DFT results

Calculations on aqueous-phase [In(C3H4N2)(OH)(H2O)4]2+ (octahedral, singlet, ligand bound by 1 ring N, protonated at ring N; ligand, in any protonation state: pyrazole) with B3LYP-D4/C-PCM with 12 explicit outer waters (remark: a structure keeps a stray imaginary mode) yield an average In–N bond distance to the ligand ring of 2.235 angstrom, an average In–O(hydroxide) bond length of 2.114 angstrom, a mean indium–oxygen distance for inner-sphere water ligands of 2.226 angstrom, a total number of HBs donated to the outer solvating waters of 10 and a no. of H-bonds accepted from outer H₂O of 2.

With B3LYP-D4/C-PCM with 12 explicit outer waters, we obtain for aqueous-phase [In(CH3N5)(OH)(H2O)4]2+ (octahedral, singlet, ligand bound by 1 ring N, protonated at ring N; ligand, in any protonation state: 5-aminotetrazolate) an average In–N bond distance to the ligand ring of 2.264 angstrom, an average In–O(hydroxide) bond length of 2.106 angstrom, a mean indium–oxygen distance for inner-sphere water ligands of 2.231 angstrom, a total number of HBs donated to the outer solvating waters of 10 and a no. of H-bonds accepted from outer H₂O of 3.

With B3LYP-D4/C-PCM with 12 explicit outer waters, we obtain for aqueous-phase [In(CHN4)(H2O)5]2+ (octahedral, singlet, ligand bound by 1 ring N; ligand, in any protonation state: tetrazolate) an average In–N bond distance to the ligand ring of 2.204 angstrom, a mean indium–oxygen distance for inner-sphere water ligands of 2.210 angstrom, a total number of HBs donated to the outer solvating waters of 10 and a no. of H-bonds accepted from outer H₂O of 2.